amorphous In-Ga-O with In:Ga = 1:5, In atom (neighbours O at 2.08, 2.08, 2.17, 2.22 and 2.29 Å; H at 2.38 Å; nearest metal Ga at 3.06 Å; 2.38 Å from the defect) at an O vacancy holding two H (charge +1; as H2; the missing O was bonded to 1 In and 2 Ga; nearest metals Ga at 1.9 Å, Ga at 2.2 Å, In at 2.4 Å, Ga at 3.3 Å and Ga at 3.6 Å) by LAK on r2SCAN geometries (remark: a learned potential made the glass; this form is never the stable one in HSE06) => local s spin magnetization inside the PAW sphere 0.006 electrons, p spin population ρp inside the atom's PAW sphere 0.009 electrons, spin-up minus spin-down d occupation in the atom's PAW sphere 0.005 electrons
amorphous SiO2 film surface with an areal OH density of 4.1/nm², reaction O-H* + HfCl4 → O-HfCl3* + HCl at a full inhibitor layer of butylphosphonic acid (bound by BuPO3H2 + OH* → PC4H10O3* + H2O; 3.4 per nm²), surface cell area 1.45 nm², p = 10 Pa by transition-state theory on r2SCAN+rVV10 (remark: not checked against measurements; an unconfirmed saddle; one patch of a glass that a learned potential made; the separated products may be too high; the slab has a lower form; with estimated vibrations) => log10 of the site-normalised net rate (s⁻¹) at 150 °C, parallel reactions not considered -17.0, log10 of the site-normalised net rate (s⁻¹) at 250 °C, parallel reactions not considered -11.4, log10 of the site-normalised net rate (s⁻¹) at 350 °C, parallel reactions not considered -7.6
amorphous In-Ga-Zn-O (In:Ga:Zn = 1:1:2), O atom (bonded to 1 In, 1 Ga and 1 Zn; 3.44 Å from the defect) at interstitial H (charge +1; as a hydroxyl; nearest metals Ga at 2.4 Å, Ga at 2.6 Å, In at 2.8 Å, Zn at 3.1 Å and In at 3.3 Å) by LAK on r2SCAN geometries (remark: such values missed their lab check; a learned potential made the glass) => NQCC C_Q for ¹⁷O 3.72 MHz
CuAu-I ordered In0.5Ga0.5As, migration of the boron interstitial, an ordered alloy, path: the lowest for long-range travel within one plane, charge +1 by PBEsol (remark: not checked against measurements) => E_mig 0.98 eV, activation volume for migration (positive when the barrier increases with pressure) -0.1 Å3, dE_m/dε for in-plane biaxial strain, (001) plane (ε > 0 in tension) 124 meV/%, min. dE_m/dε over orientations (uniaxial stress ∥ [100], tetragonal cell, tensile ε > 0) 32 meV/%, (∂Em/∂ε)_max over orientations, uniaxial stress along [100] in the tetragonal setting, tension positive 81 meV/%
perovskite BaTiO3 with 4 Ti replaced by Hf in a supercell of 8 formula units, one quasi-random cell, stress-free, space group Cc by r2SCAN+rVV10 (remark: not checked against measurements) => effective CN of Ti atoms 5, maximum Ti displacement from the ideal position 0.17 Å, average Hf–ligand bond length 2.074 Å, minimum Hf bond distance d_min 2.035 Å, effective CN of Hf atoms 6, maximum Hf displacement from the ideal position 0.04 Å
Ge2 Ru2 Y1 (I4/mmm), after r2SCAN structural relaxation by LAK + Boltzmann transport with a constant relaxation time (remark: the same calculation in r2SCAN missed its lab check on Hall coefficients for a constant mean free path) => ordinary low-field Hall coefficient RH for B ∥ a at 295 K (negative for electrons) 3.07 ×10⁻¹⁰ m³/C, 295 K low-field ordinary Hall coefficient (B along c, electrons negative, holes positive) 0.621 ×10⁻¹⁰ m³/C, ordinary Hall coefficient R0 in the weak-field limit at 295 K, averaged over directions (negative for electron-like carriers) 2.26 ×10⁻¹⁰ m³/C
a-HfO2/a-SiO2 between TiN(001) electrodes with 1.7 extra O atoms per nm², added Ti atom (bonded to 5 O at 1.92 to 2.14 Å and 1 N at 2.00 Å; 2.1 Å into the amorphous HfO2 from the electrode's outer plane) at Ti on Hf's site (2.1 Å into the amorphous HfO2 from the electrode's outer plane) in a stack by LAK ΔSCF on r2SCAN geometries (remark: atoms' shifts narrowly missed their lab check; one small model of the interface; includes a wider rearrangement of the stack; a final state screened by an electron from the metal, up to 1 eV under the poorly screened one) => XPS binding energy of Ti 2p3/2 with respect to the Fermi level, calibrated to a single experimental line 455.87 eV, Ti 2p core-level shift (CLS) referenced to the mean binding energy within the electrode in the absence of the defect 0.87 eV
the reaction CH3C(O)CHC(CH2)O* + O* → CH2C(O)CHC(CH2)O* + OH* on Ru(10-15) by harmonic transition-state theory on RPBE//rev-vdW-DF2 => lg(kf/s⁻¹) at 200 °C, site-normalised, unit coverages -4.4, lg(kf/s⁻¹) at 300 °C, site-normalised, unit coverages -1.6, lg(kf/s⁻¹) at 400 °C, site-normalised, unit coverages 0.4, log10 kb (s⁻¹ per site, unit coverages) at 300 °C -1.8
gaseous InF(NMe2)2 by rev-vdW-DF2//r2SCAN+rVV10 (remark: only r2SCAN+rVV10 has a lab check's verdict) => ΔE_dim per dimer, negative when the dimer is bound -2.04 eV
gas-phase oxidative addition MoCp(CO)(NO) + H2O → MoHCp(OH)(CO)(NO) by PW6B95-D3(BJ)//ωB97X-D3(BJ) (ωB97X-V for some structures) (remark: the same calculation in ωB97M-V missed its lab check on activation energies) => 298 K activation enthalpy for the singlet channel measured from the separated-reactant asymptote 6.2 kJ/mol
the reaction Al(C2H5)Cl* → Al(C2H5)* + Cl* on Al-terminated Al3Ti(110) by rev-vdW-DF2 (remark: this method missed its lab check; the top lies below the separated reactants or products) => intrinsic activation energy of the surface step, from the adsorbed reactant 0.23 eV
clean Mo(110), surface Mo atom (bonded to 10 Mo, and to Al of the adsorbate; 0.1 Å below the adsorbate-free surface's top heavy atom) beside intact adsorbed AlCl3, at a coverage of 0.89/nm² by PBEsol ΔSCF on r2SCAN+rVV10 geometries (remark: its lab check passed, but had no case like this; at best metastable, as a reacted form is lower) => Fermi-referenced Mo 3d5/2 XPS binding energy calibrated to a single measured peak 227.41 eV, ΔEB(Mo 3d5/2) relative to the substrate line -0.48 eV